Formula & Space group & Case & Theory & Remark & Electron effective mass [electron masses] \\
\hline
Ta3NbO10 & Pm & -1.2% biaxial strain in the (001) plane & DFT (PBE) & - & 0.58 \\
rhombohedral In$_2$GaAl$_2$P$_5$ & R3m & +1% biaxial strain in the (10-10) plane & DFT (r2SCAN) & doubtful & 0.16 \\